DFT results

Task: estimate the r2SCAN with a full core hole result for an O atom (neighbours Ga at 1.85 Å (which has 4 O), Zn at 2.10 Å (4 O), In at 2.22 Å (5 O), In at 2.25 Å (5 O)) in InGaZnO₄ (amorphous, low density, 5.24 g/cm³) (defect-free, quenched sample 7, 1 eV broadening, energy scale calibrated to ZnO's measured peak) (remark: such values missed their lab check; a learned potential made the glass).
Answer: onset of the O K-edge absorption (where the cross-section reaches 0.25 Mb) 532.15 eV, centroid of the O K-edge absorption (over 528 to 548 eV) 538.50 eV, peak energy of the O K-edge absorption (1st of 4 peaks) 533.8 eV, peak energy of the O K-edge absorption (2nd of 4 peaks) 537.2 eV, peak energy of the O K-edge absorption (3rd of 4 peaks) 539.3 eV and peak energy of the O K-edge absorption (4th of 4 peaks) 541.6 eV

Task: estimate the r2SCAN with half a core hole result for an O atom (neighbours Ga at 1.80 Å (which has 4 O), Ga at 2.03 Å (3 O), In at 2.11 Å (5 O); 3.17 Å from the defect) at an O vacancy (charge 0; the missing O was bonded to 1 In and 3 Ga; nearest metals Ga at 1.5 Å, Ga at 2.0 Å, Ga at 2.4 Å, In at 2.5 Å and Ga at 3.2 Å) in amorphous In-Ga-Zn-O (In:Ga:Zn = 1:4:1) (1 eV broadening, energy scale calibrated to ZnO's measured peak) (remark: such values missed their lab check; a learned potential made the glass).
Answer: onset of the O K-edge absorption (where the cross-section reaches 0.25 Mb) 531.80 eV, centroid of the O K-edge absorption (over 528 to 548 eV) 538.71 eV, peak energy of the O K-edge absorption (1st of 3 peaks) 533.7 eV, peak energy of the O K-edge absorption (2nd of 3 peaks) 536.9 eV and peak energy of the O K-edge absorption (3rd of 3 peaks) 544.5 eV

Task: estimate the LAK with a full core hole on r2SCAN geometries result for an O atom (neighbours Ga at 1.81 Å (which has 4 O), Ga at 1.89 Å (6 O), In at 2.03 Å (5 O); 2.52 Å from the defect) at an O vacancy (charge 0; the missing O was bonded to 2 In and 2 Ga; nearest metals Ga at 1.8 Å, In at 1.8 Å, Ga at 2.2 Å, In at 2.8 Å and Ga at 3.5 Å) in amorphous InGaO_x (In/Ga = 1/2) (1 eV broadening, energy scale calibrated to ZnO's measured peak) (remark: such values missed their lab check; a learned potential made the glass; includes a lasting rearrangement of the glass).
Answer: onset of the O K-edge absorption (where the cross-section reaches 0.25 Mb) 532.03 eV, centroid of the O K-edge absorption (over 528 to 548 eV) 539.17 eV, peak energy of the O K-edge absorption (1st of 2 peaks) 534.4 eV and peak energy of the O K-edge absorption (2nd of 2 peaks) 538.8 eV